First-principles data

| Compound | Symmetry | System | Theory | Electron work function [eV] |
|---|---|---|---|---|
| (101)-oriented RuCuAl4 surface | P4/mmm | 6.7 Å film | DFT-LDA | 4.31 |
| (010)-oriented AuCuSn8 surface | C222 | 12.2 Å film | r2SCAN meta-GGA | 4.14 |
| (11-20)-oriented In2PSb surface | R-3m | 4.0 Å film | DFT (PBE) | 4.60 |
| (100)-oriented IrNiSi2 surface | Pmn2_1 | 3.5 Å film | vdW-DF-C09 | 4.57 |
| (110)-oriented B2 FeRh surface | Pm-3m | 10.5 Å film | DFT (PBEsol) | 4.93 |
| (10-10)-oriented SnSiC2 surface | P6_3mc | 14.5 Å film | DFT (PBE) | 4.99 |
| (010)-oriented ZrGa2 surface | Cmmm | 19.5 Å film | DFT-LDA | 4.21 |
| (100)-oriented Ta2VC3 surface | Immm | 9.2 Å film | DFT (PBE) | 4.23 |